First-principles data

A C atom (in C2H7NOSb; bonded to 3 H and N; C-N 1.47 Å) of the adsorbed product of the step O-Sb(NMe2)2* + H2O → O-Sb(NMe2)(OH)* + HNMe2 (earlier: Sb(NMe2)3 binds at O-H and loses NMe2 as HNMe2) on α-cristobalite SiO2(101) with 4.9 single silanols per nm² (coverage 0.61 per nm²) was studied in HSE06 ΔSCF on r²SCAN+rVV10 geometries (remark: not checked against measurements; the product may have lower forms; less sure, as electrons probably drifted into a level that the hole pulls down), where its core-level C 1s binding-energy shift (relative to C bonded to 3 H and N in gaseous Sb(NMe2)3) equals 0.97 eV.